Computed values

Q: What does DFT (r2SCAN) give for BaNiGe (barium nickel germanide) [Pnma]?
A: The magnetic moment per atom is 0.0 μB/atom.